DFT results

When delafossite YCuO2 [R-3m] is calculated with HSE06, the magnetic moment per atom is 0.00 μB per atom. We ran r²SCAN on VP4 [C2/c, No. 15] and found that its magnetic moment per atom is 0.00 μB per atom. When Ba3AgN [P63/mmc, No. 194] is calculated with r²SCAN, the magnetic moment per atom is 0.00 μB per atom. We ran r²SCAN on RuB [P-6m2] and found that its magnetic moment per atom is 0.00 μB per atom. When BaPdS2 [Cmcm, No. 63] is calculated with r²SCAN, the magnetic moment per atom is 0.00 μB per atom. We ran r²SCAN on Sr4Sn3O10 [I4/mmm] and found that its magnetic moment per atom is 0.00 μB per atom. When Ni2Si3 [P63/mmc] is calculated with r²SCAN, the magnetic moment per atom is 0.00 μB per atom. We ran r²SCAN+rVV10 on Rb3(SeH)Se [P21/c, No. 14] and found that its magnetic moment per atom is 0.00 μB per atom. We ran HSE06+D3 on CaMg2As2 [P-3m1, No. 164] and found that its magnetic moment per atom is 0.00 μB per atom. We ran rev-vdW-DF2 on (NS2)8(AsF6)7(PF6) [C2/m, No. 12] and found that its magnetic moment per atom is 0.00 μB per atom. When Sc16RuAl47 [I4/mmm] is calculated with r²SCAN, the magnetic moment per atom is 0.00 μB per atom. We ran r²SCAN on Hf3TaN2 [Cmcm] and found that its magnetic moment per atom is 0.00 μB per atom.